{"formula": "clean C54-TiSi2(001) slab", "case": "surface Ti atom (bonded to H and 8 Si, and to Si of the adsorbate; 0.1 Å below the adsorbate-free surface's top heavy atom) beside intact adsorbed SiH2(NHtBu)2, coverage 0.64 per nm²", "xc": "RPBE ΔSCF on r2SCAN+rVV10 geometries", "remark": "its lab check passed, but had no case like this; the thin slab distorts; the surface is metastable, as it has a lower form; its calibration, in a metal, may not carry over; at best metastable, as a reacted form is lower", "Ti 2p3/2 core-level binding energy relative to EF (calibrated against one experimental peak) [eV]": 453.78}
{"formula": "w-aluminium nitride", "case": "complex formed by a substitutional S impurity at the N site and a substitutional Ca impurity at the Al site, charge +1, spin 1/2, about Cs symmetry, nucleus: Al with 4 N at 1.87 to 1.90 Å, 4.51 Å from the atom with the most spin, mean of 2 alike", "xc": "PBEsol on HSE06 geometries", "²⁷Al quadrupolar coupling constant [MHz]": -2.77, "net spin within the atom's Voronoi cell [electrons]": 0.005}
{"formula": "reaction Ir(hfac)(CO)2* → Ir(hfac)(CO)* + CO* on Ir(211) precovered with 7.7 NH per nm²", "case": "1.82 nm² cell, hfac: hexafluoroacetylacetonate", "xc": "harmonic transition-state theory on RPBE//rev-vdW-DF2", "remark": "may be too fast, as any rise to the separated fragments isn't counted", "decadic logarithm of the reactive sticking coefficient at 300 °C in the absence of blocking by the layer": -11.0}
{"formula": "copper (Cu)", "sg": "Fm-3m", "case": "substitutional-interstitial Ge-O pair (Ge on the Cu site), 108-site supercell, 4.02 Å apart, sharing 1 host neighbour, O beside 6 Cu", "xc": "RPBE on rescaled r2SCAN geometries", "remark": "not checked against measurements", "Eb (positive if bound) [eV]": 0.006}
{"formula": "ZrSiO4", "sg": "I41/amd", "case": "La on Zr's site next to N on O's site, charge 0, spin 1, about Cs symmetry, nucleus: La with 7 O at 2.30 to 2.47 Å and 1 N at 2.67 Å, part of the defect, 2.67 Å from the atom with the most spin", "xc": "r2SCAN on HSE06 geometries", "remark": "the ground state is unsure", "net spin within the atom's Voronoi cell [electrons]": 0.024}
{"formula": "Co", "sg": "P63/mmc", "case": "in uniaxial strain normal to (11-20), lateral lattice held", "xc": "GGA-PBEsol", "remark": "past the first instability in PBEsol", "total magnetic moment of the 2-atom cell at a tensile strain of 60% [μB]": 3.81}
{"formula": "3C-gallium(III) phosphide", "case": "substitutional Li impurity at the Ga site, charge -1, spin 1/2, about C3v symmetry, nucleus: Ga with 4 P at 2.31 to 2.38 Å, 4.6 Å from the atom with the most spin, mean of 6 alike", "xc": "PBEsol on HSE06 geometries", "net spin within the atom's Voronoi cell [electrons]": 0.001}
{"formula": "GaN(0001) covered with ¾ Cl per top-layer Ga", "case": "one impact of a neutral 50 eV Ar atom, incident along the normal, on a line that passes 1.65 Å from Cl 1.8 Å above the top and 1.91 Å from Cl 1.8 Å above the top, slab at 0 K, at the moment of the greatest force on the projectile", "xc": "RPBE on r2SCAN geometries", "remark": "not checked against measurements; one trajectory, not a mean", "E_pot relative to the resting slab plus the isolated projectile [eV]": 26.21}
{"formula": "ZrCl4 adsorbed on hydroxylated α-Al2O3(1-102), with 4.1 terminal OH and 4.1 bridging OH per nm²", "case": "coverage 0.82 per nm², intact", "xc": "ωB97M-V//r2SCAN+rVV10", "remark": "not checked against measurements; a bond of the surface opens", "adsorption energy E_ads (negative = exothermic) [eV]": -3.66}
{"formula": "amorphous GaZnO_x (Ga/Zn = 2/1)", "case": "Zn atom (bonded to 4 O; 3.73 Å from the defect) at an O vacancy with one H 2.3 Å away (charge -1; as H on metal; the missing O was bonded to 2 Ga and 1 Zn; the metals nearest to the vacant site are Zn at 1.2 Å, Ga at 1.7 Å, Ga at 2.5 Å, Ga at 3.0 Å and Ga at 3.1 Å)", "xc": "r2SCAN meta-GGA", "remark": "not checked against measurements; a learned potential made the glass; metals trap two of the electrons; without the cell's charged background, about 0.2 eV higher per unit of positive charge; with the core hole its sign may differ", "initial-state Zn 1s core-level shift (CLS) from the mean Zn binding energy in the defect-free film [eV]": 0.19, "initial-state Zn 1s core-level binding energy shift relative to the same atom in the defect-free structure [eV]": -0.07}
{"formula": "one lead atom on an unsupported 1T-SnS2 monolayer with two sulfur vacancies, one on each side, at the closest possible distance", "xc": "r2SCAN+rVV10", "remark": "not checked against measurements; a trap on the path costs more to leave", "through-sheet diffusion barrier from where the atom lands [eV]": 1.49}
{"formula": "surface reaction MoOBr(a) → MoBr(a) + O(a) on the Si termination of hexagonal MoSi2(10-11)", "xc": "r2SCAN+rVV10//rev-vdW-DF2", "remark": "the same calculation in rev-vdW-DF2 missed its lab check", "intrinsic activation energy of the surface step, from the adsorbed reactant [eV]": 0.31}
{"formula": "amorphous In-Ga oxide (In:Ga = 1:2)", "case": "O atom (bonded to 3 Ga; 3.09 Å from the defect) at interstitial H (charge +1; as a hydroxyl; nearest metals Ga at 2.3 Å, Ga at 2.5 Å, Ga at 2.6 Å, In at 2.8 Å and In at 2.9 Å)", "xc": "r2SCAN meta-GGA", "remark": "such values missed their lab check; a learned potential made the glass", "C_Q(¹⁷O) [MHz]": 5.37, "quadrupolar asymmetry parameter ηQ": 0.43}
{"formula": "(100) face of TiN with no adsorbed species", "case": "one impact of a neutral 5 eV F atom, incident along the normal, aimed at a point 0.1 Å from the highest Ti atom, on a line that passes 0.10 Å from Ti 0.2 Å below the top and 0.10 Å from N 2.2 Å below the top, slab at 0 K, depths below the host's highest atom, negative above it", "xc": "r2SCAN molecular dynamics", "remark": "the total energy wasn't well conserved; one trajectory, not a mean", "instantaneous slab kinetic energy (t = 1 fs) [eV]": 0.00, "instantaneous slab kinetic energy (t = 7.9 fs) [eV]": 0.10, "instantaneous slab kinetic energy (t = 14.3 fs) [eV]": 0.32, "instantaneous slab kinetic energy (t = 20.6 fs) [eV]": 0.88, "instantaneous slab kinetic energy (t = 25.7 fs) [eV]": 4.87, "instantaneous slab kinetic energy (t = 35.4 fs) [eV]": 2.38}
{"formula": "otherwise H-covered Ge(001)-2×1", "case": "reaction I* + H* → HI(g) (recombinative desorption) at the two atoms of one dimer (Ge-I and Ge-H), 2.56 nm² cell", "xc": "RPBE//r2SCAN+rVV10", "remark": "not checked against measurements", "reaction energy including product desorption [eV]": 1.67}
{"formula": "WSSe bilayer undergoing AbA BcB → AbA CaC interlayer sliding, layers Se-W-S (lower) and S-W-Se (upper) counted from the bottom", "case": "at +2% biaxial strain, sites lettered from the bottom, anions in capitals", "xc": "optB86b-vdW", "remark": "not checked against measurements; sensitive to the choice of valence shells", "binding energy between the layers [meV/Å²]": 24.62, "interlayer sliding barrier [meV per unit cell]": 17.10, "E_barrier/A for interlayer sliding [meV/Å²]": 1.818, "interlayer shear strength [MPa]": 484}